Simulation summary

dehydroxylated pyrophyllite (Al<sub>2</sub>Si<sub>4</sub>O<sub>11</sub>) was studied in HSE06+D3(BJ) (remark: without LO-TO splitting), where its highest-frequency Γ mode without LO–TO splitting equals 1152 cm⁻¹. Within DFT-LDA, hcp Ag [P63/mmc] is found to have a DOS near E<sub>F</sub> (about ±0.2 eV) of 0.276 states/eV per atom and a Fermi velocity averaged over the Fermi surface of 13.43 10⁵ m/s. Within PET-MAD-S 1.6 (machine-learned potential), Ca4SbTe2Cl [I4/mmm] is found to have a wavenumber of the lowest-lying optical phonon at the Brillouin zone centre (negative if imaginary) of -26.57 cm⁻¹. Within DFT-LDA, CsMgP [P4/nmm] is found to have a calculated smallest direct gap of 1.259 eV. ordered CaCdSi<sub>0.75</sub>Ge<sub>0.25</sub> [I4mm] was studied in PET-OMat-S (machine-learned potential), where its compression modulus equals 49 GPa. Within rVV10, berndtite (SnS<sub>2</sub>) [P-3m1] (+0.8% equibiaxial strain in (10-10)) is found to have a wavenumber of the lowest-lying optical phonon at the Brillouin zone centre (negative if imaginary) of 177.8 cm⁻¹. Within GGA-PBEsol, Ti<sub>4</sub>Ru<sub>4</sub>C<sub>3</sub>N [I4mm] (remark: without LO-TO splitting) is found to have a highest-frequency Γ mode without LO–TO splitting of 702 cm⁻¹. Within r²SCAN+rVV10, NbVO<sub>5</sub> [Pmn2<sub>1</sub>] is found to have a calculated band gap E<sub>g</sub> of 2.1 eV.